{"formula": "monoclinic HfO2", "sg": "P21/c", "case": "interstitial Mo, charge +3, spin 1/2, about C1 symmetry, nucleus: Hf with 7 O at 2.04 to 2.25 Å, 3.87 Å from the atom with the most spin", "xc": "DD-PBE0 on HSE06 geometries", "remark": "hardly checked against measurements for such a metal; the isotropic part lacks core polarization", "isotropic component of the ¹⁷⁷Hf hyperfine tensor [MHz]": 9.05, "axial hyperfine constant b of hafnium-177 with A∥ = a + 2b [MHz]": 0.69}
{"formula": "HfZrO4", "sg": "Pc", "case": "interstitial N, polar orthorhombic phase, Hf and Zr in alternate (001) planes, charge 0, spin 1/2, about C1 symmetry, nucleus: Hf with 6 O at 2.06 to 2.24 Å and 1 N at 2.11 Å, 2.11 Å from the atom with the most spin", "xc": "PBEsol on HSE06 geometries", "remark": "the isotropic part lacks core polarization", "isotropic component of the ¹⁷⁷Hf hyperfine tensor [MHz]": 7.78, "axial hyperfine constant b of hafnium-177 with A∥ = a + 2b [MHz]": 2.27}
{"formula": "alpha-quartz SiO2", "sg": "P3221", "case": "Hf on Si's site next to a vacancy of O, charge +1, spin 1/2, about C1 symmetry, nucleus: Hf with 3 O at 1.88 Å, part of the defect, 3.02 Å from the atom with the most spin", "xc": "DD-PBE0 on HSE06 geometries", "remark": "this charge is never the stable one; the isotropic part lacks core polarization", "isotropic component of the ¹⁷⁷Hf hyperfine tensor [MHz]": 389, "axial hyperfine constant b of hafnium-177 with A∥ = a + 2b [MHz]": 25.8}
{"formula": "HfSiO4", "sg": "I41/amd", "case": "V(Hf)-V(O), charge -3, spin 1/2, about Cs symmetry, nucleus: Hf with 8 O at 2.11 to 2.26 Å, 3.65 Å from the atom with the most spin", "xc": "DD-PBE0 on HSE06 geometries", "remark": "the isotropic part lacks core polarization", "isotropic component of the ¹⁷⁷Hf hyperfine tensor [MHz]": 31.1, "axial hyperfine constant b of hafnium-177 with A∥ = a + 2b [MHz]": 2.22}